DFT results

## ZrAg5 (space group P4/mmm, No. 123)
DFT (PBEsol) results
volume: 17 Å³/atom

## SrCa2CuF8 (space group P-1, No. 2), neutral native Cu interstitial (Cu_i), 36-atom cell, μi = μi(pure element)
r2SCAN meta-GGA results
defect formation energy: 1.5 eV

## Au3InGaSb (space group P21/m), (100) surface, 7.7 Å film
HSE06 hybrid DFT results
remark: doubtful: the k-mesh, or the interpolation on it, may be too coarse
work function: 4.3 eV

## Ta2Si (space group I4/mcm), W substituting for Si, 1 in 8
MS-B86bl results
remark: doubtful: it includes the strain energy of another functional's geometry
substitution energy: 3.0 eV

## MnPd3Ga2 (space group P4/mmm)
PET-OMat-S (machine-learned potential) results
bulk modulus: 133 GPa

## VSn2TaTe5Se3 (space group Pm, No. 6)
r2SCAN+D3(BJ) results
remark: doubtful
energy of mixing from VSn2TaSe8 and VSn2TaTe8 in the P2/m structure: 31.51 meV/atom

## GeSbTe3, substitutional S on the Te site (S_Te) (next to 1 Ge and 2 Sb) in a sheet, 4.17% S-doped
MS0 results
density of states within about 0.4 eV of the Fermi level: 0.490 states/eV per atom

## Mg15Bi (space group P-6m2), Mn substituting for Mg (site 2 of 5), 1 in 30
DFT (PBEsol) results
density of states within about 0.4 eV of the Fermi level: 0.467 states/eV per atom
spin polarisation near the Fermi level: -8.26 %
net spin moment of the cell: 3.338 μB
largest spin moment on one atom: 3.627 μB

## Ga6NAs4Sb (space group Cm, No. 8), neutral vacancy on the As sublattice (V_As) (site 2 of 4), cell size N_atoms = 36
HSE06 hybrid DFT results
density of states within about 0.4 eV of the Fermi level: 0.085 states/eV per atom

## YIr2GaSi (space group P4/nmm)
PET-OMat-S (machine-learned potential) results
shear modulus (Hill average): 46.57 GPa
Young's modulus (Hill average): 127.3 GPa
elastic constant C11: 206.7 GPa
elastic constant C12: 135.3 GPa
elastic constant C13: 134.6 GPa
elastic constant C33: 207.7 GPa

## ordered Hf0.75Zr0.25S2 (space group R-3m, No. 166), atomically thin sheet, 1L
HSE06+D3 results
cleavage energy: 0.2 J/m2

## Sr2Zn3Al4Si (space group P-4m2, No. 115), neutral native Al interstitial (Al_i), 30-atom cell, μi = μi(pure element)
r2SCAN meta-GGA results
defect formation energy: 3.4 eV

## stannite Cu2CdSiTe4, substitutional Co on the Cd site (Co_Cd), substituted fraction x = 1/4
r2SCAN meta-GGA results
lattice constant a: 6.093 Å
lattice constant c: 11.85 Å
mean distance from the doped site to its 4 nearest neighbours: 2.644 Å
change in volume per atom: -1.811 %

## MoPd9Ag2 (space group P4/mmm, No. 123), substitutional Cd on the Ag site (Cd_Ag), substituted fraction x = 1/4
r2SCAN meta-GGA results
lattice constant a: 3.933 Å
lattice constant c: 11.90 Å
mean distance from the doped site to its 12 nearest neighbours: 2.822 Å
change in volume per atom: 0.442 %

## AgCu3 (space group R-3m, No. 166)
PET-OMat-S (machine-learned potential) results
elastic constant C44: 28.40 GPa
Poisson's ratio (Hill average): 0.372
longitudinal speed of sound in a polycrystal: 4.271 km/s
transverse speed of sound in a polycrystal: 1.929 km/s
elastic Debye temperature: 272.1 K

## La3Sn4Bi (space group I4/mcm), neutral La vacancy (8-fold site), 32-atom cell
r2SCAN meta-GGA results
mean outward shift of the defect site's first shell of neighbours: -0.031 Å
largest shift of a host atom: 0.116 Å